First-principles data

## orthorhombic CdTa2O6 (cadmium metatantalate) (space group No. 60), (111) surface
r²SCAN+rVV10 results
remark: perhaps lowered by a distortion
specific surface energy: 1.30 J/m²